Computed values

B2Fe3U (11-20) [P6/mmm], terminated by half a plane of Fe, with UFeB2 beneath by DFT (r2SCAN) → workfunction 4.05 eV
chalcopyrite As2CdSi [I-42d], Cd on the As site (CdAs), in the growth that favours it most by r2SCAN with HSE06 band edges → formation energy with the Fermi level at midgap 1.77 eV
Ni2O8Te3 (110) [C2/c], O-terminated, with Ni beneath, from the bulk band edges by r2SCAN+U → conduction band minimum below the vacuum level 2.82 eV
HfO4Zr [Pc], Sc-Y pair (ScHf–YZr), an ordered alloy by DFT (r2SCAN) (remark: the host may rearrange around Sc_Hf–Y_Zr(+2); the host may rearrange around Sc_Hf–Y_Zr(+1)) → (+1/+2) charge transition level above the VBM -0.16 eV
HfO4Si [I4_1/amd], P-P pair (PSi–PSi) by hybrid DFT (HSE06) (remark: some electrons of P_Si–P_Si(-6) may be the host's own; P_Si–P_Si(-6) may not be converged; the host may rearrange around P_Si–P_Si(-6); some electrons of P_Si(-5) may be the host's own; P_Si(-5) may not be converged) → pair binding energy (isolated defects minus complex) for n-type limit, EF = Ec -2.34 eV
BaNiO2 [Cmcm], (110) surface, ending in Ba over O by r2SCAN+U → isotropic part of the surface stress tensor (positive for tension) 1.4 N/m
OZr4 (10-11) [R-3], Zr-terminated, with Zr, Zr, O, Zr, Zr, Zr and O beneath by DFT (r2SCAN) → workfunction 3.25 eV
AgScSnS4 [Imma], (001) surface, ending in Ag over 2 S, from the bulk band edges by hybrid DFT (HSE06) → conduction band minimum below the vacuum level 5.07 eV
Bi2O5Si [Cmc2_1], Bi vacancy (VBi) by r2SCAN with HSE06 band edges (remark: further charges may be stable) → no. of unpaired e⁻ (charge +3) 0.00, no. of unpaired e⁻ (charge +2) 1, no. of unpaired e⁻ (charge +1) 2, no. of unpaired e⁻ (charge -3) 0.00
Sc3Se4 [Cmmm], (010) surface, ending in ScSe2 over Sc2Se2 by DFT (r2SCAN) → workfunction 4.39 eV
MgTa2S4 [Imm2], (010) surface, ending in 2 S over 2 Ta by DFT (r2SCAN) → workfunction 5.87 eV
Al5In3O12 (110) [Ia-3d], terminated by half a plane of Al, with O beneath, from the bulk band edges by hybrid DFT (HSE06) → conduction band minimum below the vacuum level 4.15 eV
Sr2Co(BO3)2 [C2/m], (20-1) surface, ending in O over B by r2SCAN+U → magnetic moment within the atomic spheres of the uppermost Co atoms 2.58 Bohr magnetons
Nb0.5Sb1.5O5 [C2/c], random alloy by DFT (r2SCAN) → volume per atom 11.7 A^3/atom
SrSn2Cl6·5H2O [C2/c], O on the Cl site (OCl), site 8f at 0.14 0.17 0.96 by r2SCAN+rVV10 with HSE06 band edges → zero-phonon energy for electron capture at a centre of charge 0 3.58 eV, reorganization energy for electron capture by the q = 0 defect 1.43 eV, mean phonon energy ħω for electron capture at q = 0 46 meV, lower limit on the Huang–Rhys factor for electron capture by a center of charge 0 31.1, classical barrier for nonradiative electron capture in the 0 charge state 0.81 eV, emission peak energy for radiative electron capture in charge state 0 2.16 eV
BaMo6S8 [R-3], (10-11) surface, ending in half a plane of Ba over S by DFT (r2SCAN) → specific surface energy 0.53 J/m^2